{"compound": "Au2 Pt1 Zn8", "space_group": "C2/m, no. 12", "system": "197Au Mössbauer resonance", "method": "r2SCAN", "quadrupole splitting (Au) [mm/s]": 2.23, "field gradient Vzz (Au) [×10²¹ V/m²]": 20.7, "field gradient's asymmetry (Au)": 0.27}
{"compound": "O5 P1 V1", "space_group": "P4/n, no. 85", "system": "point defect N_O, 2c site (0.25, 0.25, 0.75)", "method": "r2SCAN+rVV10 with HSE06 band edges", "unpaired electrons (charge 0)": 1, "unpaired electrons (charge -1)": 0.00}
{"compound": "Cu2 Hg1 S1 Se3 Si1", "space_group": "Cm, no. 8", "system": "point defect V_S", "method": "HSE06", "transition level above valence band (+2/0) [eV]": 0.17, "transition level below conduction band (+2/0) [eV]": 0.91, "transition level above valence band (0/-1) [eV]": 1.05, "transition level below conduction band (0/-1) [eV]": 0.02}
{"compound": "P-62m TaN(11-20) on Im-3m Nb(110)", "method": "r2SCAN+rVV10", "contact potential [eV]": 0.35}
{"compound": "Ti(0001)/YB6(111) (calcium hexaboride type) interface", "method": "r2SCAN+rVV10", "remark": "this method failed its lab check", "contact angle [degrees]": 56}
{"compound": "Cl18 Lu1 Ta6", "space_group": "R-3, no. 148", "method": "r2SCAN+rVV10", "electron density of states mass [m_e]": 12, "effective density of conduction states at 300 K [per cm³]": 1e+21, "hole density of states mass [m_e]": 9.8, "effective density of valence states at 300 K [per cm³]": 7.6e+20}
{"compound": "Mn1 Ni1 Sn1 Te3", "space_group": "Cmcm, no. 63", "method": "r2SCAN+SOC", "orbital moments (spins along c, Mn) [μB]": 0.057, "orbital moments (spins along a, Mn) [μB]": 0.035}
{"compound": "Ag2 Ge1 O3", "space_group": "P212121, no. 19", "system": "point defect Sb_Ge, Δμ from equilibrium with the host's decomposition products", "method": "r2SCAN with HSE06 band edges", "formation energy with Fermi level at valence band top (charge +1) [eV]": 0.90, "formation energy with Fermi level at valence band top (charge 0) [eV]": 2.12, "formation energy with Fermi level at valence band top (charge -1) [eV]": 3.50}
{"compound": "Au1 Ca2 Ga3 Zn4", "space_group": "P-4m2, no. 115", "method": "r2SCAN", "field gradient Vzz (Au) [×10²¹ V/m²]": -3.50, "field gradient's asymmetry (Au)": 0.00}
{"compound": "Sc2AuAl", "space_group": "P4/mmm", "method": "r2SCAN", "field gradient Vzz (Au) [×10²¹ V/m²]": -0.76, "field gradient's asymmetry (Au)": 0.00}
{"compound": "Br1 F2 Hg1 K1", "space_group": "P21/m, no. 11", "method": "r2SCAN+rVV10", "field gradient Vzz (Hg) [×10²¹ V/m²]": -25.5, "field gradient's asymmetry (Hg)": 0.84}
{"compound": "Pt7 Rh5", "space_group": "C2/m, no. 12", "method": "r2SCAN+SOC", "magnetic anisotropy constant [MJ/m³]": 1.15, "magnetic anisotropy energy [meV per magnetic atom]": 0.25, "magnetic anisotropy field [T]": 7.1, "magnetic hardness parameter": 2.96, "bound on the energy product [kJ/m³]": 33}
{"compound": "LaMg5Ir2", "space_group": "Immm", "method": "r2SCAN", "field gradient's asymmetry (La)": 0.30, "field gradient Vzz (Ir) [×10²¹ V/m²]": -11.0, "field gradient's asymmetry (Ir)": 0.03}
{"compound": "MgNbFeIr", "space_group": "F-43m", "method": "r2SCAN", "states at the Fermi level per eV per atom of its element (Nb 4d)": 0.34, "states at the Fermi level per eV per atom of its element (Fe 3d)": 1.10, "states at the Fermi level per eV per atom of its element (Ir 5d)": 0.28}
{"compound": "Bi25 Ga1 O39", "space_group": "P1, no. 1", "system": "point defect Ni_Ga", "method": "r2SCAN with HSE06 band edges", "transition level above valence band (+3/+2) [eV]": 0.26}
{"compound": "Cu1 Mg1 Zr4", "space_group": "P4/mmm, no. 123", "method": "r2SCAN", "lowest plasmon [eV]": 13.56}
{"compound": "Bi1 Mn2 O6 Sr1", "space_group": "I4mm, no. 107", "method": "r2SCAN", "mean field temperature [K]": 506, "Curie Weiss temperature [K]": 506, "magnon bandwidth [meV]": 123, "spin wave stiffness [meV Å²]": 384, "exchange stiffness [pJ/m]": 9.2}
{"compound": "monoclinic CuAl(10-1) on monoclinic B4C(010)", "method": "r2SCAN+rVV10", "remark": "this method failed a lab check: work of separation", "work of separation [J/m²]": 3.57}
{"compound": "CeAu2Cl6", "space_group": "C2/c", "method": "r2SCAN+rVV10", "field gradient Vzz (Au) [×10²¹ V/m²]": -29.5, "field gradient's asymmetry (Au)": 0.33, "quadrupole coupling size (Au) [MHz]": 391, "highest NQR line (Au) [MHz]": 199}
{"compound": "Fm-3m PbS(110) on P2/c ScTaO4(110)", "method": "r2SCAN+rVV10 with HSE06 band edges", "remark": "this method missed its lab check", "conduction offset (film less substrate) [eV]": -2.08}
{"compound": "Ir1 Sc6 Zn3", "space_group": "P21/m, no. 11", "method": "r2SCAN", "field gradient Vzz (Ir) [×10²¹ V/m²]": -12.0, "field gradient's asymmetry (Ir)": 0.38, "quadrupole coupling size (Ir) [MHz]": 237, "highest NQR line (Ir) [MHz]": 121}
{"compound": "moissanite-6H (SiC)", "system": "neutral point defect V_Si, 2a position, fractional coordinates 0, 0, 0, silicon-rich environment", "method": "r2SCAN", "unrelaxed formation energy [eV]": 8.37, "change of net moment [μB]": 0.0}
{"compound": "MgSiP2", "space_group": "Pna21", "method": "r2SCAN", "hole polaron mass [m_e]": 0.68}
{"compound": "Bi4GeSe7", "space_group": "P-3m1", "system": "holes", "method": "HSE06+SOC", "Seebeck coefficient at 600 K (doping 1e+18 per cm³) [μV/K]": 92}